Computed values

carbon [Fd-3m, cubic] | r2SCAN meta-GGA | bulk elastic modulus 451 GPa [experiment: bulk modulus = 442 GPa (diamond, isothermal)]
NiMnO2 [Pnnm, orthorhombic] | r2SCAN+U | largest altermagnetic splitting between spin-up and spin-down bands 0.28 eV | mean altermagnetic band splitting 0.066 eV | altermagnetic (AM) stabilisation energy ΔE = min(E_non-AM) − min(EAM) 6.0 meV per magnetic atom
antiperovskite rubidium auride oxide [Pm-3m, cubic] | r2SCAN meta-GGA | bulk elastic modulus 18 GPa
zinc-blende cadmium(II) sulfide [F-43m, cubic] | r2SCAN meta-GGA | density ρ 4.73 g/cm3 | energy relative to the most stable decomposition products -414 meV/atom | cohesive energy 2.82 eV per atom [experiment: density = 4.82 g/cm³ (cubic); CdS (phase not stated): cohesive energy = 132 kcal/mol (four-coordinate structure)]
Co3Ru4Al [Im-3m], double counting: fixed, bands: pbesol, kelvin: 600 | PBEsol+DMFT at 600 K with a fixed double counting, paramagnetic | DMFT-calculated electronic gap of the paramagnet 0.0 eV | mass renormalisation factor within DMFT 2.79 | Sommerfeld coefficient γ per formula unit from DMFT 118.3 mJ/(mol K²) | max. long-lived local moment mz (DMFT, PM phase) 1.27 Bohr magnetons | largest DMFT instantaneous on-site magnetic moment (z component) 1.80 Bohr magnetons
sodium hexafluoroantimonate(V) [Fm-3m, cubic] | HSE06 hybrid DFT | calculated minimum direct energy gap 7.71 eV
Ga2SnVO4 [P3] | r2SCAN+U+rVV10 | mean atomic volume 12.9 Å^3/atom
InPaO4 [P2/c, monoclinic] | HSE06 hybrid DFT | calculated minimum direct energy gap 4.89 eV
TiRu2O6 [C2/m, monoclinic], NSP calculation | r2SCAN meta-GGA | mean atomic volume 10.2 Å^3/atom
FeSi3 [Pmmm] | r2SCAN meta-GGA | density ρ 4.37 g/cm3 | energy relative to the most stable decomposition products 100 meV/atom | cohesive energy 4.78 eV per atom | density of states at the Fermi level 0.27 per eV per atom
Ca9SiSb2N2 [P-3m1], start: r²SCAN | GW (G0W0@r2SCAN) | calculated E_gap 0.90 eV
Pt2Al3Si [P4/nmm, tetragonal], (2 0 1) slab | r2SCAN meta-GGA | vacuum work function 4.52 eV